Compound	Symmetry	Method	Remark	Result
TlMo3Te3	No. 176	HSE06 with spin–orbit coupling	-	undoped Seebeck coefficient with scattering by density of states (300 K) 23 μV/K; undoped Seebeck coefficient with scattering by density of states (600 K) 9 μV/K; undoped Seebeck coefficient with scattering by density of states (900 K) 8 μV/K
delafossite AgInO2	No. 166	HSE06 with spin–orbit coupling	-	undoped Seebeck coefficient with scattering by density of states (900 K) -858 μV/K
YNbRh2Sb2	No. 31	r2SCAN with spin–orbit coupling	The undoped crystal's own electrons and holes change the coefficient by 10 μV/K or more up to 10¹⁸ per cm³ at 600 K and up to 10¹⁹ at 900 K, and the second set's often at heavier doping and lower temperature too. Those values hang on the gap, and on giving electrons and holes the same relaxation time. HSE06 gives these bands a gap of 1.07 eV	undoped Seebeck coefficient with scattering by density of states (600 K) 5 μV/K; undoped Seebeck coefficient with scattering by density of states (900 K) -19 μV/K
SmAlGe	I41md	HSE	-	undoped Seebeck coefficient with scattering by density of states (300 K) 3 μV/K; undoped Seebeck coefficient with scattering by density of states (600 K) 12 μV/K; undoped Seebeck coefficient with scattering by density of states (900 K) 16 μV/K
Ba2SrBi2	Cmc21	HSE06 with spin–orbit coupling	-	undoped Seebeck coefficient with scattering by density of states (600 K) -578 μV/K; undoped Seebeck coefficient with scattering by density of states (900 K) -438 μV/K
Zr2Pd2AlSb	No. 122	HSE06 with spin–orbit coupling	-	undoped Seebeck coefficient with scattering by density of states (600 K) -649 μV/K; undoped Seebeck coefficient with scattering by density of states (900 K) -456 μV/K
Sn2TeSe6	No. 12	r2SCAN with spin–orbit coupling	The undoped crystal's own electrons and holes change the coefficient by 10 μV/K or more up to 10¹⁹ per cm³ at 600 K and up to 10²⁰ at 900 K, and the second set's often at heavier doping and lower temperature too. Those values, of which some even have their sign reversed, hang on the gap, and on giving electrons and holes the same relaxation time. r2SCAN usually makes a gap too narrow. HSE06 gives these bands a gap of 0.58 eV	undoped Seebeck coefficient with scattering by density of states (300 K) -276 μV/K; undoped Seebeck coefficient with scattering by density of states (600 K) -146 μV/K; undoped Seebeck coefficient with scattering by density of states (900 K) -97 μV/K
Cd4TeS3	No. 160	r2SCAN with spin–orbit coupling	The undoped crystal's own electrons and holes change the coefficient by 10 μV/K or more up to 10¹⁹ per cm³ at 300 K, up to 10¹⁹ at 600 K and up to 10²⁰ at 900 K, and the second set's often at heavier doping and lower temperature too. Those values, of which some even have their sign reversed, hang on the gap, and on giving electrons and holes the same relaxation time. r2SCAN usually makes a gap too narrow. HSE06 gives these bands a gap of 0.37 eV	undoped Seebeck coefficient with scattering by density of states (300 K) -82 μV/K; undoped Seebeck coefficient with scattering by density of states (600 K) -86 μV/K; undoped Seebeck coefficient with scattering by density of states (900 K) -86 μV/K
YWN3	No. 11	r2SCAN with spin–orbit coupling	-	undoped Seebeck coefficient with scattering by density of states (900 K) -907 μV/K
α-SnSe	No. 62	HSE06 with spin–orbit coupling	-	undoped Seebeck coefficient with scattering by density of states (600 K) -689 μV/K; undoped Seebeck coefficient with scattering by density of states (900 K) -463 μV/K
Ag2MgGeO4	I-4	r2SCAN with spin–orbit coupling	The undoped crystal's own electrons and holes change the coefficient by 10 μV/K or more up to 10¹⁸ per cm³ at 600 K and up to 10²⁰ at 900 K, and the second set's often at heavier doping and lower temperature too. Those values, of which some even have their sign reversed, hang on the gap, and on giving electrons and holes the same relaxation time. r2SCAN usually makes a gap too narrow. HSE06 gives these bands a gap of 1.93 eV	undoped Seebeck coefficient with scattering by density of states (600 K) -586 μV/K; undoped Seebeck coefficient with scattering by density of states (900 K) -373 μV/K
Ca3SnF2	Cmcm	r2SCAN with spin–orbit coupling	The undoped crystal's own electrons and holes change the coefficient by 10 μV/K or more up to 10¹⁸ per cm³ at 900 K, and the second set's often at heavier doping and lower temperature too. Those values hang on the gap, and on giving electrons and holes the same relaxation time. r2SCAN usually makes a gap too narrow. HSE06 gives these bands a gap of 1.39 eV	undoped Seebeck coefficient with scattering by density of states (600 K) -681 μV/K; undoped Seebeck coefficient with scattering by density of states (900 K) -490 μV/K
NaCl-type CaTe	-	r2SCAN with spin–orbit coupling	-	undoped Seebeck coefficient with scattering by density of states (900 K) -3 μV/K
Lu2CCl2	R-3m	HSE06 with spin–orbit coupling	-	undoped Seebeck coefficient with scattering by density of states (900 K) -934 μV/K
Ag2Sc2HfS6	No. 162	r2SCAN with spin–orbit coupling	The undoped crystal's own electrons and holes change the coefficient by 10 μV/K or more up to 10¹⁸ per cm³ at 900 K, and the second set's often at heavier doping and lower temperature too. Those values hang on the gap, and on giving electrons and holes the same relaxation time. r2SCAN usually makes a gap too narrow. HSE06 gives these bands a gap of 1.82 eV	undoped Seebeck coefficient with scattering by density of states (600 K) -117 μV/K; undoped Seebeck coefficient with scattering by density of states (900 K) -24 μV/K
SrSe2	No. 140	HSE06 with spin–orbit coupling	-	undoped Seebeck coefficient with scattering by density of states (900 K) 631 μV/K